Simulation summary

When Mg₃Ga₂Te₄O₁₈ (space group P321) is calculated with r2SCANh, the net magnetic moment μ is 0.00 μ_B/atom.
When Hf₂B₂O₇ (space group P4₁2₁2) is calculated with r²SCAN, the net magnetic moment μ is 0.00 μ_B/atom.
We ran r²SCAN on Pd₃Cu (space group P-3m1) (remark: the magnetic order is undecided) and found that its net magnetic moment μ is 0.11 μ_B/atom.
We ran r²SCAN on Na₂Ni₂N (space group P4/mmm) (remark: the magnetic order is undecided) and found that its net magnetic moment μ is 0.00 μ_B/atom.
We ran r²SCAN on Pt₂Hf₇N₆ (space group R-3m) and found that its net magnetic moment μ is 0.00 μ_B/atom.
When Y₇H₂O₇F₅ (space group R3) is calculated with r²SCAN, the net magnetic moment μ is 0.00 μ_B/atom.
We ran r²SCAN on KCo₂Ge₂ (space group I4/mmm) and found that its net magnetic moment μ is 0.00 μ_B/atom.
When Ba₆Lu₆RhPd₂₄Zn₈ (space group Pm-3m) is calculated with r²SCAN, the net magnetic moment μ is 0.00 μ_B/atom.
When TiNb₂N₄ (space group P6₃/mmc) is calculated with r²SCAN, the net magnetic moment μ is 0.00 μ_B/atom.
We ran r²SCAN on Au₂Ir₃Te₉ (space group Cmcm) and found that its net magnetic moment μ is 0.00 μ_B/atom.
When Sr₁₂AuTa₇O₃₂ (space group P1) is calculated with HSE06, the net magnetic moment μ is 0.00 μ_B/atom.
We ran r²SCAN on Y₃Mn₂Co₄ (space group I4₁/amd) and found that its net magnetic moment μ is 1.09 μ_B/atom.